Simulation summary

Pb₂SnS₃(001) in No. 71, 18.6 Å slab by LDA => work function 4.2 eV